Y2MgSn2 (Immm, orthorhombic) by DFT (r2SCAN) => interband part of Im ε(ω) at a photon energy of 3 eV 13, interband part of Im ε(ω) at a photon energy of 5 eV 8.1
Ca6Zn5In (Cmmm) by DFT (r2SCAN) => interband part of Im ε(ω) at a photon energy of 0.5 eV 73, interband part of Im ε(ω) at a photon energy of 0.75 eV 24, interband part of Im ε(ω) at a photon energy of 1 eV 11, interband part of Im ε(ω) at a photon energy of 1.25 eV 7.4, interband part of Im ε(ω) at a photon energy of 1.5 eV 5.7, interband part of Im ε(ω) at a photon energy of 2 eV 10
Mg3CuGa12 (P4/mmm) by DFT (r2SCAN) => interband part of Im ε(ω) at a photon energy of 3 eV 8.1, interband part of Im ε(ω) at a photon energy of 5 eV 2.3
Zr2MnGa (P4/mmm, tetragonal) by DFT (r2SCAN) => interband part of Im ε(ω) at a photon energy of 3 eV 15, interband part of Im ε(ω) at a photon energy of 5 eV 8.7
YTaIr (Imma, orthorhombic) by DFT (r2SCAN) => interband part of Im ε(ω) at a photon energy of 3 eV 16, interband part of Im ε(ω) at a photon energy of 5 eV 9.4
Sc2BiS (R-3m, rhombohedral) by DFT (r2SCAN) => interband part of Im ε(ω) at a photon energy of 0.5 eV 12, interband part of Im ε(ω) at a photon energy of 0.75 eV 18, interband part of Im ε(ω) at a photon energy of 1 eV 13, interband part of Im ε(ω) at a photon energy of 1.25 eV 10, interband part of Im ε(ω) at a photon energy of 1.5 eV 13, interband part of Im ε(ω) at a photon energy of 2 eV 16
Ba3Ni2Sb4 (C2/m, monoclinic) by r2SCAN+rVV10 => interband part of Im ε(ω) at a photon energy of 0.5 eV 21, interband part of Im ε(ω) at a photon energy of 0.75 eV 14, interband part of Im ε(ω) at a photon energy of 1 eV 11, interband part of Im ε(ω) at a photon energy of 1.25 eV 9.2, interband part of Im ε(ω) at a photon energy of 1.5 eV 8.5, interband part of Im ε(ω) at a photon energy of 2 eV 8.3
ScAg6Si2 (P4/mmm, tetragonal) by DFT (r2SCAN) => interband part of Im ε(ω) at a photon energy of 0.5 eV 78, interband part of Im ε(ω) at a photon energy of 0.75 eV 56, interband part of Im ε(ω) at a photon energy of 1 eV 35, interband part of Im ε(ω) at a photon energy of 1.25 eV 22, interband part of Im ε(ω) at a photon energy of 1.5 eV 17, interband part of Im ε(ω) at a photon energy of 2 eV 12
La2Pt3CuGe4 (P-4m2, tetragonal) by DFT (r2SCAN) => interband part of Im ε(ω) at a photon energy of 0.5 eV 56, interband part of Im ε(ω) at a photon energy of 0.75 eV 36, interband part of Im ε(ω) at a photon energy of 1 eV 25, interband part of Im ε(ω) at a photon energy of 1.25 eV 21, interband part of Im ε(ω) at a photon energy of 1.5 eV 17, interband part of Im ε(ω) at a photon energy of 2 eV 11
Hf6PtSb2 (P-62m, hexagonal) by DFT (r2SCAN) => interband part of Im ε(ω) at a photon energy of 3 eV 13, interband part of Im ε(ω) at a photon energy of 5 eV 11
ordered Sr0.75Ca0.25Zn2 (R3m, rhombohedral) by DFT (r2SCAN) => interband part of Im ε(ω) at a photon energy of 3 eV 5.1, interband part of Im ε(ω) at a photon energy of 5 eV 5.6
SrMg6Cu6 (Immm, orthorhombic) by DFT (r2SCAN) => interband part of Im ε(ω) at a photon energy of 0.5 eV 132, interband part of Im ε(ω) at a photon energy of 0.75 eV 82, interband part of Im ε(ω) at a photon energy of 1 eV 41, interband part of Im ε(ω) at a photon energy of 1.25 eV 20, interband part of Im ε(ω) at a photon energy of 1.5 eV 12, interband part of Im ε(ω) at a photon energy of 2 eV 6.1
YNi2Al3 (P6/mmm, hexagonal) by DFT (r2SCAN) => interband part of Im ε(ω) at a photon energy of 0.5 eV 76, interband part of Im ε(ω) at a photon energy of 0.75 eV 24, interband part of Im ε(ω) at a photon energy of 1 eV 13, interband part of Im ε(ω) at a photon energy of 1.25 eV 11, interband part of Im ε(ω) at a photon energy of 1.5 eV 12, interband part of Im ε(ω) at a photon energy of 2 eV 14
HfZrRh2 (Cmcm) by DFT (r2SCAN) => interband part of Im ε(ω) at a photon energy of 0.5 eV 44, interband part of Im ε(ω) at a photon energy of 0.75 eV 40, interband part of Im ε(ω) at a photon energy of 1 eV 35, interband part of Im ε(ω) at a photon energy of 1.25 eV 31, interband part of Im ε(ω) at a photon energy of 1.5 eV 28, interband part of Im ε(ω) at a photon energy of 2 eV 19
Ca2Zn4SnGe3 (P-4m2, tetragonal) by DFT (r2SCAN) => interband part of Im ε(ω) at a photon energy of 0.5 eV 40, interband part of Im ε(ω) at a photon energy of 0.75 eV 23, interband part of Im ε(ω) at a photon energy of 1 eV 13, interband part of Im ε(ω) at a photon energy of 1.25 eV 11, interband part of Im ε(ω) at a photon energy of 1.5 eV 11, interband part of Im ε(ω) at a photon energy of 2 eV 22
Mg6ZnGa (Amm2, orthorhombic) by DFT (r2SCAN) => interband part of Im ε(ω) at a photon energy of 3 eV 4.3, interband part of Im ε(ω) at a photon energy of 5 eV 0.79